Computed values

Calculations on bis(ethylcyclopentadienyl)ruthenium adsorbed on amorphous HfO2 slab terminated by 6.7 F per nm² (in-plane cell area 1.19 nm²) with HSE06-D3(BJ)//r2SCAN+rVV10 (remark: not checked against measurements; crowded by its periodic images; one patch of a glass that a learned potential made; the slab has a lower form) yield an energy change on adsorption of the intact molecule (negative if bound) of -1.61 eV.
With rev-vdW-DF2//r2SCAN+rVV10, we obtain for HfCl4 adsorbed on a full inhibitor layer of CF3C2H4SH (bound by CF3C2H4SH → C3H4SF3* + ½ H2; 6.1 per nm²) on clean (110) facet of W (in-plane cell area 1.48 nm²) (remark: not checked against measurements) an energy change on adsorption of the intact molecule (negative if bound) of -0.26 eV.
With HSE06-D3(BJ)//r2SCAN+rVV10, we obtain for MoCl5 adsorbed on a full inhibitor layer of butanethiol (bound by BuSH + OH* → C4H9S* + H2O; 5.8 per nm²) on hydroxylated hexagonal La2O3(0001), with 10.0 OH per nm² (1.20 nm² cell) (remark: not checked against measurements; its electronic state is in doubt; the slab has a lower form; the surface has many forms, and lower ones may exist) an energy change on adsorption of the intact molecule (negative if bound) of -0.46 eV.
Calculations on WCl5 adsorbed on TiN(111), with a full layer of O in the places of the next N, and H on one O in three (0.93 nm² cell) with optB88-vdW//r2SCAN+rVV10 (remark: not checked against measurements; crowded by its periodic images; includes a surface proton's move; the adsorbed molecule is an ion) yield an energy change on adsorption of the intact molecule (negative if bound) of -1.45 eV.
With optB88-vdW//r2SCAN+rVV10, we obtain for tetrakis(dimethylamido)hafnium adsorbed on a full inhibitor layer of 1,3-diisopropylimidazol-2-ylidene (bound by IiPr → C9H15N2* + ½ H2; 1.9 per nm²), less one molecule per cell, on clean (0001) facet of Ru (in-plane cell area 1.57 nm²) (remark: not checked against measurements; it binds more strongly between the inhibitors) an energy change on adsorption of the intact molecule (negative if bound) of -1.32 eV.
With r2SCAN+rVV10, we obtain for diethylzinc adsorbed on a full inhibitor layer of aniline (bound by aniline + OH* → C6H6N* + H2O; 4.5 per nm²) on amorphous Al2O3 with 7.2×10¹⁴ OH/cm² (in-plane cell area 1.11 nm²) (remark: not checked against measurements; one patch of a glass that a learned potential made; the slab has a lower form) an energy change on adsorption of the intact molecule (negative if bound) of -0.50 eV.
With r2SCAN+rVV10, we obtain for dimethylbis(methylcyclopentadienyl)hafnium adsorbed on amorphous RuO2 film on Ru(0001) bearing 3.8 OH/nm² (model of the native oxide on Ru) (in-plane cell area 1.57 nm²) (remark: not checked against measurements; one patch of a glass that a learned potential made) an energy change on adsorption of the intact molecule (negative if bound) of -1.51 eV.
With optB88-vdW//r2SCAN+rVV10, we obtain for tetrakis(dimethylamido)hafnium adsorbed on a full inhibitor layer of butanethiol (bound by BuSH → C4H9S* + H*; 3.6 per nm²) on bare Si-Co-Si-terminated CoSi2(111) surface (in-plane cell area 1.10 nm²) (remark: not checked against measurements) an energy change on adsorption of the intact molecule (negative if bound) of -1.12 eV.
With HSE06-D3(BJ)//r2SCAN+rVV10, we obtain for bis(ethylcyclopentadienyl)ruthenium adsorbed on a full inhibitor layer of (dimethylamino)dimethyl(3,3,3-trifluoropropyl)silane (bound by SiMe2(C2H4CF3)(NMe2) + H* → SiC5H10F3* + C2H7N; 2.1 per nm²), less one molecule per cell, on amorphous SiO2 with 4.1×10¹⁴ OH/cm² (in-plane cell area 1.45 nm²) (remark: not checked against measurements; one patch of a glass that a learned potential made; the slab has a lower form) an energy change on adsorption of the intact molecule (negative if bound) of -1.20 eV.
With optB88-vdW//r2SCAN+rVV10, we obtain for H2 adsorbed on hydroxylated monoclinic ZrO2(-111), with 4.5 bridging OH per nm², carrying the product of Ru(chd)(CO)3 → Ru(chd)(CO)2* + CO (in-plane cell area 1.33 nm²) (remark: not checked against measurements) an energy change on adsorption of the intact molecule (negative if bound) of -0.13 eV.
With rev-vdW-DF2//r2SCAN+rVV10, we obtain for H2 adsorbed on a full inhibitor layer of pyridine (bound by pyridine → C5H4N* + ½ H2; 4.2 per nm²) on bare Pt(111) (1.67 nm² cell) (remark: r2SCAN+rVV10 missed its lab check on layers' densities and losses) an energy change on adsorption of the intact molecule (negative if bound) of -0.04 eV.
Calculations on tricarbonyl(trimethylenemethane)ruthenium adsorbed on a full inhibitor layer of 1,3-diisopropylimidazol-2-ylidene (bound by IiPr → IiPr*; 1.3 per nm²), less one molecule per cell, on bare Cu(111) (1.48 nm² cell) with r2SCAN+rVV10 (remark: not checked against measurements) yield an energy change on adsorption of the intact molecule (negative if bound) of -1.12 eV.
With RPBE//r2SCAN+rVV10, we obtain for H2O adsorbed on a full inhibitor layer of trimethoxy(propyl)silane (bound by Si(nPr)(OMe)3 → SiC5H13O2* + CH3O*; 1.3 per nm²) on bare C54 TiSi2(001) surface (in-plane cell area 1.57 nm²) (remark: r2SCAN+rVV10 missed its lab check on layers' densities and losses; the slab has a lower form) an energy change on adsorption of the intact molecule (negative if bound) of -0.56 eV.
With r2SCAN+rVV10, we obtain for H2 adsorbed on a-Ta2O5:OH (4.7 per nm²) with Mo(cht)(CO)2* from the Mo(cht)(CO)3 → Mo(cht)(CO)2* + CO step (in-plane cell area 1.27 nm²) (remark: not checked against measurements; one patch of a glass that a learned potential made; the slab has a lower form) an energy change on adsorption of the intact molecule (negative if bound) of -0.14 eV.
Calculations on Si(NCO)4 adsorbed on a full inhibitor layer of butanethiol (bound by BuSH → C4H9S* + ½ H2; 5.9 per nm²) on clean (110) facet of Mo (in-plane cell area 1.54 nm²) with optB88-vdW//r2SCAN+rVV10 (remark: not checked against measurements; its electronic state is in doubt) yield an energy change on adsorption of the intact molecule (negative if bound) of -0.61 eV.
With HSE06-D3(BJ)//r2SCAN+rVV10, we obtain for tricarbonyl(trimethylenemethane)ruthenium adsorbed on a full inhibitor layer of butylphosphonic acid (bound by BuPO3H2 + OH* → PC4H10O3* + H2O; 3.4 per nm²), less one molecule per cell, on amorphous MoO3 slab with a surface OH density of 4.1 per nm², modeling the native oxide on molybdenum (in-plane cell area 1.46 nm²) (remark: not checked against measurements; a structure isn't fully relaxed; one patch of a glass that a learned potential made; the reference layer relaxed to a lower form) an energy change on adsorption of the intact molecule (negative if bound) of -0.60 eV.